Calculated properties

## bare α-Al2O3 (0001) substrate, Sn atom (bonded to 3 Cl, and to 2 O of the surface) of intact adsorbed SnCl4, coverage 0.73 per nm²
r²SCAN+rVV10 results
remark: partly dissociated, with a bond stretched by over 18%; at best metastable, as a reacted form is lower
smallest bond length d(Sn–Cl): 2.35 angstrom
largest bond length d(Sn–Cl): 2.65 angstrom
shortest Sn(adsorbate)–O(surface) bond length: 2.12 angstrom
length of the longest bond from tin to surface oxygen: 2.15 angstrom
Δz above the uppermost heavy atom of the adsorbate-free surface: 1.6 angstrom